Compound & Symmetry & Case & Method & Remark & EA [eV] \\
\hline
Rb$_2$CuVS$_4$(010) slab & Fddd & 16.6 Å film & HSE12s & - & 3.27 \\
low-temperature orthorhombic NaCN & Pmmn & (001) surface, 19.4 Å film & DFT (LDA) & - & 3.16 \\
Pb3CdS4 & Imm2 & (100) surface, 6.1 Å film & DFT-PBEsol & - & 4.52 \\
CdCl2-type CoCl$_2$ & - & two-dimensional structure, 3 layers & r2SCAN+rVV10 & - & 5.41 \\
PdGeS$_3$ & Cmc2$_1$ & two-dimensional structure, 1 layer & DFT-HSE06 & - & 4.44 \\
YHBrI & P6$_3$mc & two-dimensional structure, 2 layers & DFT (LDA) & doubtful & 2.95 \\
ordered Mg$_{0.4}$Hg$_{0.2}$Zn$_{0.4}$Te(100) slab & Imm2 & 6.7 Å film & DFT-HSE06 & - & 3.29 \\
Mg2Cr2O7 & - & (110) film, about 15 Å thick (on the ordered crystal's own axes) & DFT-PBEsol & - & 4.52 \\